Simulation summary

LDA run on CaZnBiF (P4/nmm), neutral Ca antisite on the Zn site (Ca_Zn), relative to the pure elements, supercell of 32 atoms (remark: doubtful: it includes the strain energy of another functional's geometry) finished: ΔE_f = -1.30 eV
PET-OMAD-S (machine-learned potential) run on A15 Ta3Ge, neutral C interstitial defect (C_i), 32-atom supercell, Ta-rich conditions finished: ΔE_f = 1.60 eV
PET-OMat-S (machine-learned potential) run on WMoAl10 (P312), neutral Al vacancy (V_Al) (site 5 of 5), relative to the pure elements, supercell of 36 atoms finished: ΔE_f = 1.55 eV
PBE run on SnGeSi4N8 (R3m), neutral N vacancy (V_N) (next to 1 Ge and 3 Si), relative to the pure elements, supercell of 28 atoms finished: ΔE_f = 3.32 eV
r2SCAN run on Mo3B2 (P4/mbm), neutral native B interstitial (B_i), 30-atom supercell, B-rich conditions finished: ΔE_f = 3.04 eV
r2SCAN+rVV10 run on In3GaSe3S (P3m1), neutral native Ga interstitial (Ga_i), relative to the pure elements, supercell of 32 atoms (remark: doubtful: it includes the strain energy of another functional's geometry) finished: ΔE_f = 1.67 eV
PBEsol run on InGaSb2 (Cm), neutral Ga vacancy, 36-atom cell, from the pure elements (remark: doubtful) finished: ΔE_f = 0.50 eV
r2SCAN run on MoSeTe (P-3m1), neutral Se vacancy, under +1.2% of biaxial strain in the (0001) plane (on the ordered crystal's own axes), 24-atom cell, from the pure elements (remark: doubtful: it includes the strain energy of another functional's geometry) finished: ΔE_f = 3.35 eV
WC run on In3Al3AsSb5 (Pm), neutral As antisite on the Sb site (As_Sb) (site 4 of 5), relative to the pure elements, supercell of 24 atoms (remark: doubtful: it includes the strain energy of another functional's geometry) finished: ΔE_f = -0.40 eV
rVV10 run on WTiMo2Te8 (Cm), neutral Te vacancy (V_Te) (site 3 of 4), relative to the pure elements, supercell of 24 atoms finished: ΔE_f = 2.85 eV
PBE+D3(BJ) run on MoNbS4 (P-6m2), neutral Mo interstitial, 24-atom cell, from the pure elements finished: ΔE_f = -0.43 eV
PBEsol run on SnSi2Ge3 (P3m1), neutral Ge vacancy (V_Ge) (next to 4 Si), relative to the pure elements, supercell of 24 atoms (remark: doubtful: it includes the strain energy of another functional's geometry) finished: ΔE_f = 2.59 eV